DFT results

Formula  Space group  Functional  Mean electron effective mass [m_e]
SrZn2P2  I4/mmm  r²SCAN  0.29
RbS3  P-1  r2SCAN+rVV10  1.20